DFT results

r²SCAN+rVV10 gives a titanium aluminide (101)/O-ended PtCoO₂(0001) stack an equilibrium interface separation d_eq of 1.18 Å.
r²SCAN+rVV10 predicts that a CuAu(101)/rutile-type silica(100) stack has an equilibrium interface separation d_eq of 2.79 Å.
r²SCAN+rVV10 gives a silver(001)/tetragonal zirconia-type zirconia(101) stack an equilibrium interface separation d_eq of 2.15 Å.
r²SCAN+rVV10 predicts that RuAl(110) on AlF3(10−10) (rhombohedral trifluoride structure) has an equilibrium interface separation d_eq of 2.14 Å.
r²SCAN+rVV10 predicts that a lead(111)/baddeleyite-type zirconia(001) stack has an equilibrium interface separation d_eq of 2.45 Å.
r²SCAN+rVV10 gives a niobium(110)/osmium dioxide (101) stack an equilibrium interface separation d_eq of 1.41 Å.
r²SCAN+rVV10 gives a CuPd(110)/yttrium fluoride (111) stack an equilibrium interface separation d_eq of 1.96 Å.
r²SCAN+rVV10 predicts that a rhodium(001)/BaO-ended barium stannate (001) stack has an equilibrium interface separation d_eq of 2.36 Å.
r²SCAN+rVV10 predicts that a tungsten(110)/barium oxide (001) stack has an equilibrium interface separation d_eq of 2.38 Å.
r²SCAN+rVV10 gives a tin(100)/strontium oxide (001) stack an equilibrium interface separation d_eq of 2.96 Å.
r²SCAN+rVV10 gives an osmium(0001)/Zr-ended calcium zirconate (010) stack an equilibrium interface separation d_eq of 2.15 Å.
r²SCAN+rVV10 predicts that a silver(111)/cadmium fluoride (111) stack has an equilibrium interface separation d_eq of 2.34 Å.